Computed values

## CH3C(CH)NH2 on the (111) surface of platinum
rev-vdW-DF2 results
remark: this method missed its lab check
E_f [CH4(g)/NH3(g)/H2(g) reference]: 1.80 eV

## oxygen vacancy near the interface of silicon (111) with SiO2, in a-SiO2 2.4 Å from interface 1, at a site bound to 2 Si, Fermi energy at the Si valence-band edge, against the isolated O2 molecule
HISS results
remark: one site in one model; not checked against measurements
defect formation energy in charge state 0: 5.75 eV

## Rh(C2H4)2Cp adsorbed on Rh(211) precovered with 1.7 (Cp) per nm², lateral cell area: 1.78 nm²
RPBE//rev-vdW-DF2 results
remark: the same calculation in rev-vdW-DF2 missed its lab check on clean surfaces; the search may have missed a lower arrangement of the layer
formation energy (against Rh(C2H4)2Cp(g)): 0.89 eV
change in adsorption energy relative to the clean surface (positive = weaker binding): 1.16 eV

## C2H5 on (CH3)3CN-precovered Mo(110) (2.9 (CH3)3CN/nm²), lateral cell area: 1.75 nm²
rev-vdW-DF2 results
remark: this method missed its lab check on clean surfaces
formation energy relative to CH4(g) and H2(g): 0.71 eV